Calculated properties

Compound	Functional	Remark	Result
amorphous Si65La35 oxynitride with 8% N	a learned potential	-	mass density (ρ) 3.914 g cm⁻³; number density of atoms 68.621 atoms/nm³; ⟨CN_cation⟩ 5.102
amorphous Ge16Se50Te34	r2SCAN+rVV10	a learned potential made the glass	mass density (ρ) 4.81 g cm⁻³
amorphous Ni80Al14P6	r2SCAN	a learned potential made the glass; some cells are partly ordered	mass density (ρ) 7.90 g cm⁻³
amorphous MgO-SiO$_{2}$-Al$_{2}$O$_{3}$ (molar ratio 61.3:31.2:7.5)	a learned potential	-	mass density (ρ) 2.782 g cm⁻³; number density of atoms 83.165 atoms/nm³; ⟨CN_cation⟩ 4.534
amorphous As42Se58	r2SCAN+rVV10	a learned potential made the glass	mass density (ρ) 4.45 g cm⁻³
amorphous HfO$_{2}$-SiO$_{2}$-La$_{2}$O$_{3}$ (molar ratio 56:29.7:14.3)	r2SCAN+rVV10	a learned potential made the glass	mass density (ρ) 6.835 g cm⁻³; Young's modulus 104.045 GPa; ⟨CN_cation⟩ 5.904; avg. bond length 2.141 Å; formation energy per atom (E$_{form}$) -3.558 eV per atom
amorphous Co55Fe22B15Ga8	r2SCAN	a learned potential made the glass	mass density (ρ) 8.15 g cm⁻³
amorphous Zr65Ni19Ir9W7	r2SCAN	a learned potential made the glass	mass density (ρ) 8.639 g cm⁻³; mean coordination number ⟨r⟩ 12.403; avg. bond length 3.024 Å; formation energy per atom (E$_{form}$) -0.223 eV per atom
amorphous Si$_{0.62}$Al$_{0.38}$O$_{1.12}$N$_{0.46}$	a learned potential	-	mass density (ρ) 2.702 g cm⁻³; number density of atoms 80.684 atoms/nm³; ⟨CN_cation⟩ 4.092
amorphous SiO$_{2}$-SrO-TiO$_{2}$-B$_{2}$O$_{3}$ (molar ratio 53.6:32:11.3:3.1)	r2SCAN+rVV10	a learned potential made the glass	mass density (ρ) 3.289 g cm⁻³; Young's modulus 65.662 GPa; ⟨CN_cation⟩ 5.026; avg. bond length 2.077 Å; formation energy per atom (E$_{form}$) -3.137 eV per atom
amorphous Ta$_{2}$O$_{5}$-BaO-GeO$_{2}$-SiO$_{2}$ (molar ratio 37.9:26.2:20.7:15.2)	r2SCAN+rVV10	a learned potential made the glass	mass density (ρ) 6.09 g cm⁻³
amorphous Sb$_{20}$Te$_{80}$	r2SCAN+rVV10	a learned potential made the glass	mass density (ρ) 5.85 g cm⁻³
amorphous Al$_{2}$O$_{3}$-Ta$_{2}$O$_{5}$ (molar ratio 54:46)	r2SCAN+rVV10	a learned potential made the glass	mass density (ρ) 5.763 g cm⁻³; Young's modulus 110.641 GPa; ⟨CN_cation⟩ 5.015; avg. bond length 1.883 Å; formation energy per atom (E$_{form}$) -3.103 eV per atom
amorphous Se$_{49}$Sb$_{32}$Ge$_{19}$	r2SCAN+rVV10	a learned potential made the glass	mass density (ρ) 5.135 g cm⁻³; Young's modulus 24.208 GPa; mean coordination number ⟨r⟩ 2.773; avg. bond length 2.596 Å; formation energy per atom (E$_{form}$) -0.118 eV per atom
amorphous HfO$_{2}$-Y$_{2}$O$_{3}$-TiO$_{2}$ (molar ratio 84.7:5.8:9.5)	r2SCAN+rVV10	a learned potential made the glass	mass density (ρ) 8.55 g cm⁻³
amorphous ZnO-MgO-In$_{2}$O$_{3}$-Ga$_{2}$O$_{3}$ (molar ratio 38.5:37.3:18:6.2)	r2SCAN+rVV10	a learned potential made the glass	mass density (ρ) 5.38 g cm⁻³